Calculated properties

## [Cu(C5H7O2)(H2O)4]⁺ in aqueous solution, octahedral, doublet, ligand bound by 2 carbonyl O; ligand, in any protonation state: acetylacetonate
B3LYP-D4/C-PCM with 12 explicit outer waters results
mean bond length from Cu to the ligand's carbonyl O: 1.964 Å
mean bond length from Cu to water: 2.250 Å
number of hydrogen bonds donated to the outer waters: 7
number of hydrogen bonds accepted from the outer waters: 5

## aqueous-phase [Cu(C5HF6O2)(H2O)2], tetrahedral, singlet, ligand bound by 2 carbonyl O; ligand, in any protonation state: hexafluoroacetylacetonate
B3LYP-D4/C-PCM with 12 explicit outer waters results
mean bond length from Cu to the ligand's carbonyl O: 2.077 Å
mean bond length from Cu to water: 2.146 Å
number of hydrogen bonds donated to the outer waters: 3
number of hydrogen bonds accepted from the outer waters: 4

## [Cu(CH4N2O)(H2O)2]⁺ in aqueous solution, T-shaped, singlet, ligand bound by 1 carbonyl O; ligand, in any protonation state: urea
B3LYP-D4/C-PCM with 12 explicit outer waters results
mean bond length from Cu to the ligand's carbonyl O: 1.931 Å
mean bond length from Cu to water: 2.134 Å
number of hydrogen bonds donated to the outer waters: 6
number of hydrogen bonds accepted from the outer waters: 2